dried a-SiO2 slab with a free OH coverage of 1.4 nm⁻² and strained Si exposed at the surface, C atom (bonded to 2 H, C and N; one of 2 alike) of intact adsorbed trimethyl(pyrrolidino)silane, surface coverage 0.69 nm⁻² by r2SCAN ΔSCF on r2SCAN+rVV10 geometries (remark: not checked against measurements; one small patch, and a learned potential made the glass; the surface is metastable, as it has a lower form) -> core-level C 1s binding-energy shift (relative to C bonded to 2 H, N and C in gaseous SiMe3(NC4H8)) 0.79 eV, initial-state part of the C 1s shift (relative to C bonded to 2 H, N and C in gaseous SiMe3(NC4H8)) 1.62 eV, final-state (screening) part of the C 1s shift (relative to C bonded to 2 H, N and C in gaseous SiMe3(NC4H8)) -0.83 eV
β-SiC, Si self-interstitial, polytype 3C, defect charge +1, total spin 1/2, point group close to Cs by r2SCAN on HSE06 geometries (remark: this charge is never the stable one; the state is in doubt) -> total spin population on the C atoms 0.32 electrons, total spin population on the Si atoms 0.68 electrons